Calculated properties

r²SCAN run on amorphous In-Ga-Zn oxide (In:Ga:Zn = 4:2:3), In atom (bonded to 5 O; 2.97 Å from the defect) at an O vacancy holding two H (charge +2; as one H on metal and a hydroxyl; the missing O was bonded to 3 In; nearest metals In at 2.0 Å, In at 2.2 Å, In at 2.2 Å, Ga at 3.0 Å and Zn at 3.1 Å) (remark: not checked against measurements; a learned potential made the glass; without the cell's charged background, about 0.2 eV higher per unit of positive charge; with the core hole its sign may differ) finished: initial-state In 1s core-level binding energy shift relative to the In average in the defect-free film = 0.20 eV, initial-state chemical shift of the In 1s XPS binding energy from the same atom's defect-free value = 0.30 eV
ωB97M-V//ωB97X-D3(BJ) run on gaseous Cu(nacnac)(CO), name: carbonyl(N,N'-dimethyl-2,4-pentanediiminato)copper finished: N 2p character of the orbital vacated on vertical ionization = 46 %, C 2p character of the orbital vacated on vertical ionization = 45 %, H 1s character of the orbital vacated on vertical ionization = 5 %, rms radius of the hole orbital for vertical ionization = 2.0 angstrom
GGA-PBEsol run on polar orthorhombic (Pca21) HfO2 with Mg on 3.12% of the cation sites and compensating vacancies on 1.56% of the O sites, (111) film at +1% biaxial strain, one quasi-random Hf31MgO63 cell, single domain, axis 1 the long one and 3 along the polarization as counted from fluorite (remark: not checked against measurements) finished: second-order elastic constant C44 = 81 GPa, second-order elastic constant C55 = 75 GPa, second-order elastic constant C66 = 114 GPa
transition-state theory on optB88-vdW//r2SCAN+rVV10 run on amorphous Al₂O₃ with 7.2 OH/nm², Mo(CO)6 adsorbed on a full inhibitor layer of methanethiol (bound by MeSH + OH* → CH3S* + H2O; 4.5 per nm²), slab cell with a surface area of 1.11 nm² (remark: not checked against measurements; one patch of a glass that a learned potential made; the slab has a lower form; with estimated vibrations) finished: Ea(molecular desorption, 250 °C) in the Arrhenius rate law = 0.71 eV, log10 of the first-order rate constant for molecular desorption in s⁻¹ at 150 °C = 8.0, log10 of the first-order rate constant for molecular desorption in s⁻¹ at 250 °C = 9.6, log10 of the first-order rate constant for molecular desorption in s⁻¹ at 350 °C = 10.7
PBE0-D3(BJ)//ωB97X-D3(BJ) run on an intermediate of the gas-phase ligand exchange Rh(Me-amd)(CO)2 + AlH3 → RhH(CO)2 + AlH2(Me-amd), singlet, with both the old and the new bonds; Me-amd: N,N'-dimethylacetamidinate (remark: not checked against measurements) finished: H − H(separated reactants) at 298 K = -212.2 kJ mol⁻¹
GGA-PBEsol run on antipolar orthorhombic (Pbca) Hf0.5Zr0.5O2, clamped to the polar phase's (111) plane at +3% biaxial strain, in its own lowest orientation, one quasi-random Hf16Zr16O64 cell (remark: not checked against measurements) finished: ΔE relative to the polar Pca2_1 film = 3.0 meV per formula unit
r²SCAN run on wurtzite GaN with O on 12.5% of the anion sites and compensating vacancies on 4.17% of the cation sites, stress-free, Ga46N42O6 cell (remark: not checked against measurements) finished: unit-cell parameter a = 3.183 angstrom, cell length c = 5.177 angstrom
rev-vdW-DF2 run on solid Pb(C6H12NS2)2 (C6H12NS2 has SMILES CCN(C(=S)[S-])C(C)C), molecular crystal, space group C2/c, 2 formula units per primitive cell finished: average Pb–S bond length = 2.835 angstrom, shortest intermolecular d(H···H) = 2.16 angstrom, nearest S–H distance between neighboring molecules = 2.85 angstrom, nearest S–C distance between neighboring molecules = 3.61 angstrom, nearest Pb–S distance between neighboring molecules = 3.37 angstrom
scalar-relativistic r2SCAN run on two-atom system of uncharged Si and In in free space, lowest state identified, spin-unrestricted SCF finished: N↑ − N↓ at 2 Å separation = 3, N↑ − N↓ at 2.2 Å separation = 3
r²SCAN run on a-InGaZnO₄, Zn atom (bonded to 4 O; 3.15 Å from the defect) at interstitial H (charge -1; as H on metal; nearest metals Zn at 1.7 Å, Zn at 1.8 Å, Ga at 3.0 Å, Ga at 3.0 Å and Zn at 3.2 Å) (remark: such values missed their lab check; a learned potential made the glass; usually not the lowest form at this charge) finished: zinc-67 quadrupolar coupling C_Q = 15.7 MHz, η (EFG) = 0.51
r2SCAN+rVV10//rev-vdW-DF2 run on the reaction RhF5* → RhF4* + F* on Rh(111) (remark: this method puts whole depositions too far uphill; the slab's lower magnetic state isn't used) finished: energy of reaction with all species adsorbed separately = -0.82 eV
HSE06 (relaxed in HSE06) run on N_O defect in a-Ga-Zn-O (Ga/Zn = 2/1), O site, d(O–Ga) = 1.85, 1.92 Å and d(O–Zn) = 2.20, 2.24 Å in the pristine structure (remark: a learned potential made the glass; not checked against measurements, and a related check on crystals missed; one site in one model; may include the glass's own relaxation) finished: effective U parameter (correlation energy) = 0.18 eV
rev-vdW-DF2//r2SCAN+rVV10 run on bare W(110) facet, reaction WCl4* → WCl3* + Cl* (further dissociation; following WCl5 → WCl4* + Cl*; the grafted W is bonded to four W of the surface), lateral cell area of 1.13 nm² (remark: not checked against measurements; other bonds change too) finished: net energy change on reaction, ΔE = -1.48 eV
RPBE on rescaled r2SCAN geometries run on cubic nickel monoaluminide (NiAl) (space group Pm-3m, No. 221), freestanding (110) thin film (t = 3.04 nm), slab of 15 atomic layers, ordered H adlayer (8.6 atoms/nm²) on the top surface, 300 K, transport along [1-10] (remark: not checked against measurements) finished: ballistic electrical conductance per unit width with a rigid -0.2 eV shift of the Fermi level = 27.2 G₀/nm, ballistic electrical conductance per unit width with a rigid -0.1 eV shift of the Fermi level = 27.6 G₀/nm, ballistic electrical conductance per unit width with a rigid +0.1 eV shift of the Fermi level = 28.1 G₀/nm, ballistic electrical conductance per unit width with a rigid +0.2 eV shift of the Fermi level = 28.7 G₀/nm
r²SCAN run on amorphous In-Ga-Zn oxide (In:Ga:Zn = 2:1:2), O atom (neighbours Zn at 1.90 Å (which has 4 O), In at 2.13 Å (6 O), In at 2.15 Å (5 O); 3.86 Å from the defect) at an O vacancy holding one H (charge -1; as H on metal; the missing O was bonded to 3 In and 1 Ga; nearest metals Ga at 1.6 Å, In at 2.2 Å, In at 2.4 Å, In at 2.5 Å and Ga at 3.4 Å) (remark: not checked against measurements; a learned potential made the glass; it may ionize in a larger cell; metals trap two of the electrons, and in HSE06 such forms are almost never as stable as charge +1; includes a lasting rearrangement of the glass; without the cell's charged background, about 0.2 eV higher per unit of positive charge; with the core hole its sign may differ) finished: initial-state O 1s core-level binding energy shift relative to the O average in the defect-free film = -0.55 eV, initial-state chemical shift of the O 1s XPS binding energy from the same atom's defect-free value = -0.92 eV
LAK run on orthorhombic HfNiGe (space group Pnma, No. 62), r2SCAN cell and atomic positions, with c > a > b finished: ρλ along the a axis at constant λ = 199 ×10⁻¹⁶ Ω m², ρ₀λ product along b (constant mean free path approximation) = 87.7 ×10⁻¹⁶ Ω m², c-axis ρ₀λ figure of merit in the constant-mean-free-path approximation = 137 ×10⁻¹⁶ Ω m², resistivity × mean free path (constant MFP, based on direction-averaged conductivity) = 126 ×10⁻¹⁶ Ω m²
r2SCAN+rVV10 run on non-crystalline Si₃N₄ with 4.3 surface NH₂ and 4.3 surface NH per square nanometer, reaction CHO2* + H* → H2 + CO2* at a full inhibitor layer of HCOOH (bound by HCOOH + NH2* → CHO2* + NH3; 4.3 per nm²), slab cell with a surface area of 1.16 nm² (remark: one patch of a glass that a learned potential made; the slab has a lower form) finished: H-H separation at the saddle point (bond formed in the reaction) = 0.80 angstrom, dTS(C–H) of the bond cleaved in the reaction = 1.87 angstrom, dTS(N–H) of the bond cleaved in the reaction = 1.77 angstrom, lower bound on ν_imag of the transition state = 609 cm^-1, ZPE correction to the barrier = -0.22 eV
binary-encounter-Bethe (BEB) theory on Hartree-Fock orbitals with an ωB97M-V threshold run on gaseous MoO2Cl(NMe2), name: chloro(dimethylamido)dioxomolybdenum (remark: not checked against measurements; Hartree-Fock's electronic state may differ from DFT's) finished: total electron-impact ionization cross section at the peak = 16.0 Å², electron impact energy at maximum σ_ion = 85 eV
r2SCAN+rVV10 run on RuCp2 adsorbed on amorphous HfO2 with 6.7 F per nm², adsorbed without dissociation, 0.84/nm² (remark: one small patch, and a learned potential made the glass; the surface is metastable, as it has a lower form) finished: Q_Bader(adsorbate), net = 0.08 e, adsorbate-induced shift of the vacuum level = -0.96 eV
HSE run on Be-substituted wurtzite Al₀.₆₇Sc₀.₃₃N, 12.5% on cation sites, with 4.17% of N sites vacant to compensate, fully relaxed Al₂₆Sc₁₆Be₆N₄₆ supercell, one special quasi-random structure (remark: the same calculation in r2SCAN+rVV10 missed its lab check) finished: piezoelectric coupling coefficient kt^2 = 25.7 %
GGA-PBEsol run on Gd/Ta-codoped ZrO₂ in the antipolar Pbca phase, 6.25 cation% Gd and 6.25 cation% Ta, fully relaxed Zr₂₈Gd₂Ta₂O₆₄ supercell, one special quasi-random structure (remark: not checked against measurements) finished: total energy difference with respect to the polar Pca2_1 polymorph = -11.7 meV per formula unit
r2SCAN+rVV10 run on α-PbO₂-structured TiO₂ with 1 Ti replaced by Nd and 1 O replaced by F in a cell of 8 formula units, relaxed to zero stress, lowest-energy configuration sampled, SG P1 (remark: not checked against measurements; the α-PbO2-type cell is partly reconstructed; the α-PbO2-type cell's phonons weren't tested) finished: mean bond distance around Ti = 1.948 angstrom, effective coordination number (ECoN) of Ti = 5.6, mean bond distance around Nd = 2.389 angstrom, effective coordination number (ECoN) of Nd = 7.2
r2SCAN+rVV10 run on orthorhombic (Pca2_1) Hf₀.₅Zr₀.₅O₂(111) ferroelectric capacitor with Ru(0001) electrodes at zero bias, 6 cation planes thick, ordered alloy, hcp Ru strained to fit the film, abrupt single-domain model, polarization counted from cubic fluorite, with Nb in place of all the outermost cations and 1/2 O added for each outermost cation at its top interface (remark: not checked against measurements; such voltages were far off in lab checks, mostly with the wrong sign) finished: built-in voltage (ΦBn,top − ΦBn,bottom)/q at D = 0 = -0.38 V
RPBE run on N solute atom at a CSL interface of Rh(111) and Ti(0001), 1 solute per 1.00 nm², 16:13 surface unit cell match, twist angle 13.9°, Ti strain 1.6% and 1.6% (remark: not checked against measurements; an idealized interface, with no sites tried inside the Ti; a lower, rearranged form isn't counted) finished: segregation energy from interstitial solution in bulk rhodium to the energetically most favourable site (negative if bound) = -3.49 eV
r²SCAN run on Ti-doped In₂O₃ (Ia-3, 6.25% of In sites substituted, 1.9×10²¹ cm⁻³), periodic supercell, dopant charge state q = 0, site next to 6 O, undoped r2SCAN cell parameters, site point group 2, SOC not included (remark: not checked against measurements; another form is close in energy, and other methods may prefer it) finished: valence-band shift ΔEv relative to the undoped crystal, aligned at the host cores = -0.062 eV, retained spectral weight at the valence band maximum (VBM) = 86 %, Ti contribution to the valence band maximum = 0.2 %, change in CBM energy due to doping, with the host atom cores as reference = 0.104 eV, Bloch character retained by the conduction band edge = 96 %, Ti contribution to the conduction band minimum = 1.0 %
ωB97M-V/C-PCM//B3LYP-D4 run on aqueous Si–N bond cleavage in Si(NH₂)₃-N(SiH₃)₂ (Si3N4 cluster model) by H2O with the assistance of H₃PO₄, 3 additional explicit water molecules, 1 M etchant, associative mechanism (remark: this method missed its lab check; probably overstates the barrier, as another protonated group would leave first; ωB97M-V's Si-N barriers are far below those from measured etch rates) finished: activation free energy at 25 °C (largest rise from the reactants or any earlier minimum, on or off the pathway) = 103.8 kJ mol⁻¹, log10(k_Eyring/s⁻¹) per bond at 25 °C with 1 mol/L etchant = -5.4
r2SCAN-D4//ωB97X-D3(BJ) run on gas-phase dissociation AcOMe → CH3C(O)OCH2 + H, parent molecule: methyl acetate (remark: not checked against measurements; a structure keeps a stray imaginary mode) finished: BDE(0 K) = 3.95 eV
ωB97M(2)//PBE0-D3(BJ) run on gas-phase reaction Mo(CO)6 → Mo(CO)5 + CO (remark: this method missed its lab check) finished: BDE at 298 K = 167.1 kJ mol⁻¹
PBEsol on rescaled r2SCAN geometries run on tetragonal Ru₂Al₃ (space group I4/mmm, No. 139), interstitial oxygen atom (Oᵢ), ground-state site, O source gas: O₂ (remark: not checked against measurements) finished: dissolution energy neglecting zero-point vibrations = -1.24 eV, solution energy including r2SCAN zero-point energy = -1.19 eV
GGA-PBEsol run on Ir_6 on low-temperature (α) cristobalite SiO₂(101), 4.9 F·nm⁻², putative global minimum, unreacted with the surface (remark: the same calculation in r2SCAN+rVV10 missed its lab check; an atom lies within the surface; includes the cost of raising sunken adatoms to the surface; rests on an intact structure that is metastable against reacting with the surface) finished: energy gain per atom on clustering of isolated adatoms (positive if clustering is favorable) = 3.29 eV, binding energy of one atom to the rest of the adsorbed cluster, relative to an isolated adatom (positive if bound) = 4.24 eV
GGA-PBEsol run on vacancy on the hcp Ru(11-21) surface, unreconstructed (remark: the same calculation in r2SCAN missed its lab check on pure metals' adatoms; this ideal face wouldn't be stable in equilibrium; the path runs obliquely to this direction) finished: Em (∥ [1-10]) = 1.34 eV, Em (⊥ [1-10]) = 1.34 eV
PBE0-D3(BJ)//ωB97X-D3(BJ) run on ionizing electron–FSO₃H collision in the gas phase that yields the SO₂F cation, a neutral OH fragment and 2 free electrons, parent molecule: fluorosulfonic acid (remark: not checked against measurements) finished: thermochemical reaction threshold ΔE(0 K) = 14.53 eV